DFT results

r2SCAN molecular dynamics run on monoclinic-phase HfO2 (-111), bare prior to replacing O with 2 F (0.8 per square nanometre), recoil ejection of HfF from the surface, kick along the outward normal to the group HfF as a whole with ligands that it shared with its neighbours, which has 6 Hf-O and 2 F-Hf bonds to the surface and whose Hf lies 1.59 Å below the highest atom, 1.31 nm² cell at 0 K (remark: not checked against measurements; it probably comes clear as an ion, and the cost of making it neutral is counted; may be off, as the trajectory didn't conserve energy well; the threshold for a recoil of one of its atoms alone could be quite different) finished: threshold recoil energy for ejection of Hf as HfFO2 = 22.0 eV
PBEsol run on α-cristobalite SiO2(101) with 4.9 single silanols per nm², band of the antisymmetric Hf-N stretch of N bonded to two C and Hf (mixed with the rock of CH3 bonded to N; symmetric N-C stretch of CH3 bonded to N; one mode per cell) at the reacting site after the step Mg-O-H* + Hf(NMe2)4 → Mg-O-Hf(NMe2)3* + HNMe2 (earlier: MgCp2 binds at O-H and loses Cp as CpH, then H2O replaces the grafted group's Cp with OH, releasing CpH), 1.6 nm² cell (remark: not checked against measurements; the product may have lower forms; rough, from few k-points) finished: in-plane IR intensity per cell (x + y) = 49 km/mol